DFT results

- platinum cobaltate delafossite: DFT (PBE) average DOS within approximately ±0.2 eV of the Fermi level 1.074 states/eV per atom, mean Fermi velocity ⟨vF⟩ 2.143 10⁵ m/s
- CoAg [R-3m, rhombohedral], +0.75% uniaxial strain along [0001]: DFT (PBEsol) average DOS within approximately ±0.2 eV of the Fermi level 1.124 states/eV per atom, mean Fermi velocity ⟨vF⟩ 3.243 10⁵ m/s, spin polarization P close to the Fermi level -73.77 %, maximum spin magnetic moment on a single atom 1.751 Bohr magnetons, strain energy per atom 0.466 meV atom⁻¹, σ (uniaxial, tension positive) 1.525 GPa